DFT results

TM run on Co5Si6 in Immm, no. 71 finished: magnetic moment = 0.27 Bohr magnetons per atom
rev-vdW-DF2 run on MnRuBr6 in C2/m, no. 12, -1.6% (010) biaxial strain finished: DOS near EF (about ±0.2 eV) = 0.760 states/eV per atom, spin polarization P close to the Fermi level = -14.96 %, highest spin magnetic moment among all atomic sites = 3.841 Bohr magnetons, energy difference ΔE with respect to the unstrained lattice = 2.860 meV/atom, mean biaxial stress (tension positive) = -1.089 GPa